First-principles data

According to DD-RSH-CAM, an O dopant on a F site in cubic lutetium trifluoride (space group No. 221) (1 out of 24) (remark: doubtful) has a computed widest gap near the Fermi level of 9.272 eV.

At the HISS level, a Pt dopant on a Cu site (site 1 of 3) in orthorhombic Ca4Cu3Al (space group No. 25) (1 out of 12) shows a density of states within about 0.4 eV of the Fermi level of 0.501 states/eV per atom.

According to HSE12, the rhombohedral Cs5AuAs2 (11-20) surface (space group No. 166) (15.3 Å slab) has an electron affinity of 1.42 eV.

According to PBEsol, the cubic MoAl (0 0 1) surface (space group No. 227) (6.2 Å slab) has a surface energy of 2.46 J/m2.